We ran DFT-HSE06 on InLiKCl3 (No. 11) and found that its calculated electronic band gap is 3.9 eV. When Sb2TeSe2 (No. 166) is calculated with GW (G₀W₀@r²SCAN), the calculated electronic band gap is 0.7 eV. When CdAsBr (P21/m) is calculated with DFT-HSE06, the calculated electronic band gap is 0.9 eV. When Cs2RbGa9 (I-4m2) is calculated with DFT-HSE06, the calculated electronic band gap is 0.5 eV. We ran DFT-HSE06 on V2CoCuO7 (No. 1) and found that its calculated electronic band gap is 2.2 eV. We ran DFT-HSE06 on C8H10N8O4Zn2 (No. 15) and found that its calculated electronic band gap is 5.4 eV. When Co3Ir2 (R-3m) is calculated with DFT-r2SCAN, the calculated electronic band gap is 0.0 eV. We ran DFT-HSE06 on Na3PaPu2Te6 (C2/m) and found that its calculated electronic band gap is 0.4 eV.